Calculated properties

We ran HSE on monoclinic FePd3Au (001) in C2/c (6.7 Å film) and found that its E_vac − EF is 4.9 eV.